{"compound": "W (110), bare", "system": "reaction Mo(cht)(CO)3 → C10H7MoO3* + H* (by C-H scission; Mo(cht)(CO)3 = tricarbonyl(cycloheptatriene)molybdenum) at a full inhibitor layer of aniline (bound by aniline → C6H6N* + ½ H2; 2.0 per nm²), A = 1.48 nm² per cell", "method": "r²SCAN+rVV10", "transition-state C–H distance (reacting atoms) [Å]": 1.49, "transition-state H–W distance (reacting atoms) [Å]": 1.84, "transition-state C–W distance (reacting atoms) [Å]": 2.50}
{"compound": "Ru (0001), bare", "system": "reaction Ru(chd)(CO)3 → C9H7O3Ru* + H* (by C-H scission; Ru(chd)(CO)3 = tricarbonyl(1,3-cyclohexadiene)ruthenium) at a full inhibitor layer of ethanol (bound by EtOH → C2H5O* + ½ H2; 5.7 per nm²), A = 1.57 nm² per cell", "method": "r²SCAN+rVV10", "remark": "an unconfirmed saddle; the inhibitors move aside, over an unknown barrier", "transition-state C–H distance (reacting atoms) [Å]": 1.84, "transition-state H–Ru distance (reacting atoms) [Å]": 1.95, "transition-state C–Ru distance (reacting atoms) [Å]": 3.34}
{"compound": "Cu (111), bare", "system": "reaction Ru(EtCp)2 → C14H17Ru* + H* (by C-H scission; Ru(EtCp)2 = bis(ethylcyclopentadienyl)ruthenium) at a full inhibitor layer of pyridine (bound by pyridine → C5H4N* + ½ H2; 4.7 per nm²), A = 1.48 nm² per cell", "method": "r²SCAN+rVV10", "remark": "the inhibitors move aside, over an unknown barrier", "transition-state C–H distance (reacting atoms) [Å]": 1.91, "transition-state H–Cu distance (reacting atoms) [Å]": 1.61, "transition-state C–Cu distance (reacting atoms) [Å]": 2.25}
{"compound": "Mo (110), bare", "system": "reaction MoO2(acac)2 → C10H13MoO6* + H* (by C-H scission; MoO2(acac)2 = bis(acetylacetonato)dioxomolybdenum) at a full inhibitor layer of acetylacetone (enol) (bound by Hacac → C5H7O2* + ½ H2; 3.3 per nm²), less one molecule per cell,, A = 1.54 nm² per cell", "method": "r²SCAN+rVV10", "remark": "the inhibitors move aside, over an unknown barrier", "transition-state C–H distance (reacting atoms) [Å]": 1.54, "transition-state H–Mo distance (reacting atoms) [Å]": 2.05, "transition-state C–Mo distance (reacting atoms) [Å]": 3.50}